| crystal | symmetry | theory | shear modulus of elasticity [GPa] | E-modulus [GPa] |
|---|---|---|---|---|
| RbInO2 | Pbca | r2SCAN | 18 | 48 |
| tin(IV) sulfide (SnS2) | R-3m | r2SCAN+rVV10 | 22 | 55 |